formula & space group & functional & volume [Å3/atom] \\
\hline
rhombohedral Fe$_{2}$RuB$_{3}$ & No. 155 & HISS & 8.4 \\
orthorhombic YFeAl$_{4}$ & No. 51 & r²SCAN & 16.9 \\
hexagonal Fe$_{6}$Ga$_{2}$B & No. 189 & r²SCAN & 11.6 \\
tetragonal Pd$_{2}$Te & No. 139 & r²SCAN & 17.9 \\
tetragonal ScPt$_{5}$Zn$_{4}$ & No. 123 & PET-OMat-S (machine-learned potential) & 15.2 \\
orthorhombic PdCu$_{2}$Ag$_{6}$ & No. 71 & PBEsol & 15.3 \\
tetragonal CoNi$_{4}$Cu & No. 123 & EAM (force field) & 11.1 \\
orthorhombic NbNiTe$_{5}$ & No. 63 & r2SCAN+D3(BJ) & 26.3 \\
tetragonal Sm$_{2}$CrMoO$_{8}$ & No. 119 & MACE-MPA-0 (machine-learned potential) & 15.3 \\
orthorhombic FeCo$_{10}$Ni & No. 25 & PBEsol & 10.4 \\
monoclinic Y$_{6}$Ga$_{2}$SeS$_{11}$ & No. 8 & PBEsol & 22.3 \\
tetragonal ScPdAuAg & No. 119 & PBEsol & 16.5 \\